Calculations on the NY3Zn (100) surface [Cmcm] (3.5 Å thick) with DFT-LDA yield a density of states within about 0.4 eV of the Fermi level of 1.016 states/eV per atom.
With r2SCAN+D3(BJ), we obtain for a 2D form of B2O9S2 [C2] (thickness 1 layer) an electron affinity of 1.93 eV.
With DFT (PBEsol), we obtain for an antimony atom occupying a nickel lattice site (site 1 of 2) in CaNi4O8 [R-3m] (with 6.25% antimony) a lattice constant a of 5.709 Å, a lattice constant c of 16.40 Å, a mean distance from the doped site to its 6 nearest neighbours of 1.993 Å and a change in volume per atom of 1.104 %.
Calculations on a titanium atom occupying a tungsten lattice site (site 3 of 5) in C2N5V2W5 [P3m1] (with 6.67% titanium) with r2SCAN meta-GGA yield a lattice constant a of 2.850 Å, a lattice constant c of 19.50 Å, a mean distance from the doped site to its 6 nearest neighbours of 2.174 Å and a change in volume per atom of -0.212 %.
Calculations on a bismuth atom occupying a tellurium lattice site (site 1 of 3) in Cd7S3SeTe3 [Cm] (sublattice concentration 1/9) with r2SCAN meta-GGA (remark: doubtful: the moment doesn't fit the electron count, so bands are partly filled on this k-mesh) yield a net spin moment of the cell of 0.750 μB and a largest spin moment on one atom of 0.204 μB.
Calculations on the BiOsSe (010) surface [P21/c] (16.0 Å thick) with WC yield an electron affinity of 4.39 eV.
Calculations on Mg substituting for Al (site 4 of 6) in GaAl3N3P [Cm] (1 in 18) with DFT (PBEsol) yield a substitution energy of 0.86 eV.
With PET-MAD-S 1.6 (machine-learned potential), we obtain for a neutral zinc-site vacancy in K2Po2Zn [Ibam] (30-atom cell, μ_i = μ_i(pure element)) a defect formation energy of 2.26 eV.
Calculations on a neutral interstitial copper atom in ordered Ge2.5Si4.5C [Pmm2] (32-atom cell, μ_i = μ_i(pure element)) with DFT (PBEsol) yield a defect formation energy of 1.37 eV.
Calculations on IrTa [Pmma] with DFT-LDA yield a density of states within about 0.4 eV of the Fermi level of 0.781 states/eV per atom.
With DFT (PBEsol), we obtain for the AlPt5 (110) surface [P4/mmm] (7.9 Å thick) a work function of 5.40 eV.
With r2SCAN meta-GGA, we obtain for ClN2Sr2 [C2/c] an energy of formation of -1.38 eV/atom.